Computed values

Crystal & Symmetry & Case & Functional & Lowest Christoffel eigenvalue ρv² over all propagation directions (4% biaxial strain) [GPa] \\
\hline
ruthenium monosilicide & Pm-3m & (111) equi-biaxial tensile straining with free Poisson relaxation perpendicular to the plane & r2SCAN meta-GGA & 73.0 \\